Computed values

1T-PtSe2 (P-3m1), sheet, 2 layers; optB88-vdW; ionisation energy: 5.21 eV
W5Mo (Cmmm), Ta_{W} center (site 2 of 3), 10% Ta-doped; DFT (PBE); cell length a: 3.192 Å; lattice parameter b: 4.514 Å; unit cell dimension c: 13.53 Å; ⟨dNN⟩ (dopant site, 8-fold coordination): 2.784 Å; relative change in volume per atom: 0.883 %
TaMoS4 (P-6m2), In_{Mo} center, 1 in every 4 substituted; PBE+D3(BJ); cell length a: 3.297 Å; unit cell dimension c: 11.95 Å; ⟨dNN⟩ (dopant site, 6-fold coordination): 2.574 Å; relative change in volume per atom: 3.911 %
(001)-oriented FeB-type TiSi surface (Pnma), 5.0 Å slab; DFT (r2SCAN); surface formation energy: 2.53 J/m²
ordered Hf0.5Zr0.5S2 (C2/m), nanosheet, 1L nanosheet; PBE0@PBE; computed E_gap: 2.70 eV
rutile-type OsO2, H_{O} center, 1 in every 16 substituted; DFT (PBEsol); ΔE_sub: 3.19 eV
YScIn2N4 (R-3m), Hf_{Sc} center, 1 in every 4 substituted; PET-OMat-S (machine-learned potential); ΔE_sub: 0.23 eV
ferroelectric LiTaO3 (R3c); HSE06@PBE; computed largest eigenvalue gap in the neighborhood of the Fermi level: 5.674 eV; computed energy gap between occupied and unoccupied states: 5.674 eV [observed: band gap 4.7 eV]
CuSn4 (Ccce); PET-MAD-S 1.6 (machine-learned potential) (remark: doubtful); bulk modulus B: 58 GPa
ordered Ge1.5Si1.5N4 (C2), O_{N} center (site 2 of 4), 1 in every 16 substituted; DFT (PBE) (remark: doubtful: it includes the strain energy of another functional's geometry); ΔE_sub: -0.74 eV
ordered Sn0.5Si2Ge1.5C (Cm); PET-OMAD-S (machine-learned potential) (remark: without LO-TO splitting); highest phonon wavenumber at q = 0 (without LO–TO splitting): 729 1/cm
CdI2-type MgBr2 (P-3m1), In substituting for Mg, under -0.5% of biaxial strain in the (0001) plane, 25% In; DFT (LDA); computed largest eigenvalue gap in the neighborhood of the Fermi level: 1.657 eV; computed energy gap between occupied and unoccupied states: 0.000 eV [observed: undoped MgBr2 (P-3m1): band gap 8.2 eV]
Ti2NbN3 (I4/mmm); DFT (r2SCAN) (remark: doubtful: it includes the strain energy of another functional's geometry); formation enthalpy: -1.70 eV/atom
ZrMo2 (I41/amd), Ti_{Zr} center, biaxial ε∥ = -0.8% on (001), doping level 1/8; DFT (r2SCAN); DOS within ~0.4 eV of EF: 0.586 states/eV per atom
GaGe8Si3 (P1), two dopants in close proximity; DFT (PBE); cell length a: 8.016 Å; lattice parameter b: 8.018 Å; unit cell dimension c: 10.72 Å; minimum Ga–Ga separation: 2.553 Å
ordered Hf0.5Ti0.5O2 (P21212); MACE-MPA-0 (machine-learned potential); atomic volume: 11.5 Å^3/atom